First-principles data

| crystal | symmetry | system | functional | remark | result |
|---|---|---|---|---|---|
| NiFe₂ | No. 12 | - | r2SCAN meta-GGA | - | density of states within about 0.2 eV of the Fermi energy 0.686 states/eV per atom; spin polarization ratio near the Fermi energy -61.90 %; largest single-site spin moment (m_max) 2.844 μ_B |
| C11b WSi₂ | - | (001) slab, 11.7 Å film | PET-MAD-S 1.6 (machine-learned potential) | - | specific surface energy 2.2 J m-2 |
| ordered HgSe₀.₅Te₀.₅ | No. 156 | (112̄0) slab, 8.8 Å film | RPBE+D3(BJ) | - | ionization potential 5.0 eV |
| TiHf₂C₃ | No. 71 | - | DFT (PBE) | doubtful: it includes the strain energy of another functional's geometry | formation energy per atom -0.9 eV per atom |